Calculated properties

Within HSE, N on C's site next to O on C's site in 4H-SiC [P63mc] (in its lowest form at each charge) (remark: not checked against measurements) is found to have a minimum eigenvalue of the elastic dipole tensor P(q = +1), electron chemical potential at the VBM (positive for a defect that expands the host) of -14.9 eV, an intermediate principal component of the defect elastic dipole in charge state +1, Fermi energy at the valence-band maximum, positive for a defect that expands the host of -3.6 eV and a P_1 in the +1 charge state for E_F = E_v (elastic dipole principal values ordered P_1 ≥ P_2 ≥ P_3, positive for dilatation of the crystal) of 21.6 eV. Within GGA-PBEsol, interstitial As in monoclinic HfO2 [P21/c] (in the lowest form on its migration path) (remark: not checked against measurements) is found to have a minimum eigenvalue of the elastic dipole tensor P(q = -1), electron chemical potential at the VBM (positive for a defect that expands the host) of 9.7 eV, an intermediate principal component of the defect elastic dipole in charge state -1, Fermi energy at the valence-band maximum, positive for a defect that expands the host of 17.1 eV and a P_1 in the -1 charge state for E_F = E_v (elastic dipole principal values ordered P_1 ≥ P_2 ≥ P_3, positive for dilatation of the crystal) of 26.9 eV.